Simulation summary

Q: What does r2SCAN with HSE06 band edges give for the Co_C defect in orthorhombic Si₂CN₄ (silicon carbodiimide nitride) [Aea2] (with chemical potentials relative to the elements of 0 eV for Co and 0 eV for C) (remark: the host itself is unstable; the chemical potentials are unsure; not converged with the cell's size; not checked against measurements)?
A: The formation energy at the VBM for charge state +1 is 3.26 eV, the formation energy at the VBM for charge state 0 is 4.39 eV, the formation energy at the VBM for charge state -1 is 7.52 eV, the formation energy at the VBM for charge state -2 is 10.99 eV and the formation energy (E_F = E_g/2) is 4.39 eV.